Calculated properties

- Bi$_2$LaRb$_3$Te$_6$ in No. 12: r2SCAN+rVV10 heat of formation -1.06 eV atom⁻¹
- Ti$_2$CoBa$_4$O$_{10}$ in No. 64: r2SCAN+U n-type DOS effective mass 12 mₑ, effective density of states at the conduction band edge at 300 K 1.1e+21 per cm³, gap to the next-higher conduction band in the same spin channel 0.00 eV, energy separation to the opposite-spin conduction band minimum 0.31 eV, effective mass (holes) 11 mₑ, m$_h$* (DOS) 6.9 mₑ